Calculated properties

formula	space group	functional	result
Zn2La3Si2	C2/m, #12	DFT-r2SCAN	V_zz at the Zn nucleus 5.17 ×10²¹ V/m²; quadrupole asymmetry parameter for zinc 0.06; size of the Zn NMR quadrupolar coupling C_Q 15.2 MHz; maximum zinc nuclear quadrupole resonance (NQR) frequency 4.57 MHz; V_zz at the Si nucleus 2.50 ×10²¹ V/m²; quadrupole asymmetry parameter for silicon 0.85
NiHfSi	Pnma, #62	DFT-r2SCAN	V_zz at the Hf nucleus -10.6 ×10²¹ V/m²; quadrupole asymmetry parameter for hafnium 0.17; size of the Hf NMR quadrupolar coupling C_Q 861 MHz; maximum hafnium nuclear quadrupole resonance (NQR) frequency 184 MHz; V_zz at the Ni nucleus 2.10 ×10²¹ V/m²; quadrupole asymmetry parameter for nickel 0.93